Computed values

C occupying an interstitial site under the Si-terminated (021) face of C49-TiSi2, axes a < c < b, 1.2 C atoms/nm², most stable site 2.37 to 4.73 Å deep by rev-vdW-DF2 (remark: the real surface would probably be partly covered by its own adatoms) -> smallest of the three carbon vibration frequencies in the rigid-lattice approximation 631 cm⁻¹, second lowest of the three C normal-mode frequencies in a rigid host 671 cm⁻¹, highest of the three C normal-mode frequencies in a rigid host 738 cm⁻¹
transition state for inward diffusion of C at NiSi(010) with mixed Ni/Si termination, axes b < a < c, 1.7 C atoms/nm², between its most stable site on the surface and that up to 2.15 Å deep by rev-vdW-DF2 (remark: the saddle leads to a state with a displaced host atom) -> wavenumber ν̃ of the lower of two localised C modes across the path in a static lattice 389 cm⁻¹, C local vibrational mode (LVM) frequency, higher of two normal to the migration path, host frozen 693 cm⁻¹
the transition state for diffusion of C into the Mo(111) surface, 1.9 C atoms/nm², between its most stable site on the surface and that up to 2.15 Å deep by rev-vdW-DF2 -> wavenumber ν̃ of the lower of two localised C modes across the path in a static lattice 587 cm⁻¹, C local vibrational mode (LVM) frequency, higher of two normal to the migration path, host frozen 705 cm⁻¹